First-principles data

| Compound | Case | Theory | Remark | Result |
|---|---|---|---|---|
| clean β-Mo2N (001) surface | ordered monolayer of the amine C4H11N (R-NH2 → RNH2*, R = butyl), surface density 5.54 molecules per nm², 1 in each cell | rev-vdW-DF2 | r2SCAN+rVV10's magnetism here may be an artefact | gauche defect count of the molecular tails 0 per cell; average number of bonds formed with the substrate 1 per molecule; adsorbate–surface N–Mo bond length 2.30 Å |
| bare RuAl(110) surface | ordered monolayer of the phosphonic acid C11H26NO3P (R-PO(OH)2 → RPO3H* + ½ H2, R = 11-aminoundecyl), surface density 3.99 molecules per nm², 1 in each cell | rev-vdW-DF2 | r2SCAN+rVV10's magnetism here may be an artefact | gauche defect count of the molecular tails 0 per cell; average number of bonds formed with the substrate 2 per molecule; adsorbate–surface O–Al bond length 1.91 Å; adsorbate–surface O–Ru bond length 2.18 Å |
| diamond(111), with one H on each top C atom | ordered monolayer of the alkyne C20H38 (C-H* + R-C≡CH → C-CH=CHR*, R = octadecyl), 3.65 molecules per nm², 1 per cell | rev-vdW-DF2 | - | gauche defect count of the molecular tails 0 per cell; average number of bonds formed with the substrate 1 per molecule; bond length from the molecule's C to the surface's C 1.53 Å |
| bare Al(111) | ordered monolayer of the thiol C18H38S (R-SH → RS* + ½ H2, R = octadecyl), 3.63 molecules per nm², 1 per cell | rev-vdW-DF2 | - | gauche defect count of the molecular tails 0 per cell; average number of bonds formed with the substrate 2 per molecule; avg. bond length, adsorbate S to substrate Al 2.45 Å |
| bare m-ZrO2(-111) surface | ordered monolayer of the carboxylic acid C13H23F3O2 (R-COOH → RCOO* + H*, R = 12,12,12-trifluorododecyl, H* on a surface anion), surface density 4.51 molecules per nm², 2 in each cell | rev-vdW-DF2 | - | gauche defect count of the molecular tails 0 per cell; average number of bonds formed with the substrate 1.5 per molecule; avg. bond length, adsorbate O to substrate Zr 2.18 Å |
| bare Ta(110) | ordered monolayer of the amine C18H39N (R-NH2 → RNH2*, R = octadecyl), 5.21 molecules per nm², 2 per cell | rev-vdW-DF2 | - | gauche defect count of the molecular tails 0 per cell; average number of bonds formed with the substrate 1 per molecule; avg. bond length, adsorbate N to substrate Ta 2.35 Å |
| bare AlN(10-10) surface | ordered monolayer of the amine C8H19N (R-NH2 → RNH2*, R = octyl), surface density 3.24 molecules per nm², 1 in each cell | rev-vdW-DF2 | protons moved, so the layer isn't quite the equation's product | gauche defect count of the molecular tails 0 per cell; average number of bonds formed with the substrate 1 per molecule; adsorbate–surface N–Al bond length 1.83 Å |
| bare Ti(0001) | ordered monolayer of the thiol C10H5F17S (R-SH → RS* + ½ H2, R = 1H,1H,2H,2H-perfluorodecyl), 2.69 molecules per nm², 1 per cell | rev-vdW-DF2 | r2SCAN+rVV10's magnetism here may be an artefact; without spin, though the layer may be magnetic | gauche defect count of the molecular tails 1 per cell; average number of bonds formed with the substrate 4 per molecule; avg. bond length, adsorbate S to substrate Ti 2.61 Å |
| clean rutile SnO2 (110) surface | ordered monolayer of the sulfonic acid C8H18O3S (R-SO3H → RSO3* + H*, R = octyl, H* on a surface anion), surface density 3.11 molecules per nm², 2 in each cell | rev-vdW-DF2 | sensitive to the slab's thickness | gauche defect count of the molecular tails 0 per cell; average number of bonds formed with the substrate 1.5 per molecule; avg. bond length, adsorbate O to substrate Sn 2.15 Å |
| bare NiAl(110) surface | ordered monolayer of the amine C8H19N (R-NH2 → RNH2*, R = octyl), surface density 3.46 molecules per nm², 2 in each cell | rev-vdW-DF2 | - | gauche defect count of the molecular tails 0 per cell; average number of bonds formed with the substrate 1 per molecule; avg. bond length, adsorbate N to substrate Al 2.13 Å |
| clean rutile TiO2 (110) surface | ordered monolayer of the phosphonic acid C11H25O4P (R-PO(OH)2 → RPO3H* + H*, R = 11-hydroxyundecyl, H* on a surface anion), surface density 5.23 molecules per nm², 2 in each cell | rev-vdW-DF2 | sensitive to the slab's thickness; not every molecule is bonded to the surface; protons moved, so the layer isn't quite the equation's product | gauche defect count of the molecular tails 0 per cell; average number of bonds formed with the substrate 1 per molecule; avg. bond length, adsorbate O to substrate Ti 2.17 Å |
| (110) face of bare niobium | ordered monolayer of the amine C8H19N (R-NH2 → RNH2*, R = octyl), surface density 3.72 molecules per nm², 2 in each cell | rev-vdW-DF2 | - | gauche defect count of the molecular tails 0 per cell; average number of bonds formed with the substrate 1 per molecule; avg. bond length, adsorbate N to substrate Nb 2.35 Å |
| bare WC(0001), ending in W | ordered monolayer of the carboxylic acid C9H18O2 (R-COOH → RCOO* + ½ H2, R = octyl), surface density 5.47 molecules per nm², 2 in each cell | rev-vdW-DF2 | - | gauche defect count of the molecular tails 0 per cell; average number of bonds formed with the substrate 2 per molecule; avg. bond length, adsorbate O to substrate W 2.12 Å |
| bare tetragonal SrTiO3(001), TiO2-ended | ordered monolayer of the amine C18H39N (R-NH2 → RNH2*, R = octadecyl), surface density 4.95 molecules per nm², 3 in each cell | rev-vdW-DF2 | - | gauche defect count of the molecular tails 0 per cell; average number of bonds formed with the substrate 1 per molecule; avg. bond length, adsorbate N to substrate Ti 2.30 Å |
| clean alpha-Al2O3 (1-102) | ordered monolayer of the alcohol C12H26O (R-OH → RO* + H*, R = dodecyl, H* on a surface anion), surface density 2.74 molecules per nm², 2 in each cell | rev-vdW-DF2 | - | gauche defect count of the molecular tails 1 per cell; average number of bonds formed with the substrate 1 per molecule; avg. bond length, adsorbate O to substrate Al 1.82 Å |
| clean β-Ga2O3 (010) surface | ordered monolayer of the alcohol C4H10O (R-OH → RO* + H*, R = butyl, H* on a surface anion), surface density 1.46 molecules per nm², 1 in each cell | rev-vdW-DF2 | includes a rearrangement of the surface | gauche defect count of the molecular tails 0 per cell; average number of bonds formed with the substrate 1 per molecule; adsorbate–surface O–Ga bond length 1.83 Å |